First-principles data

- bare monoclinic HfO2(-111), W atom (in Cl5W; bonded to 5 Cl, and to O of the surface) of reacted WCl6 (split into Cl5W (on Hf and O) and Cl (on Hf)), coverage 0.76 per nm²: PBEsol ΔSCF on r2SCAN+rVV10 geometries (remark: not checked against measurements; other products may be lower; less sure, as electrons probably drifted into a level that the hole pulls down; less sure for a transition metal in a compound) core-level W 4f7/2 binding-energy shift (relative to W bonded to 6 Cl in gaseous WCl6) -2.04 eV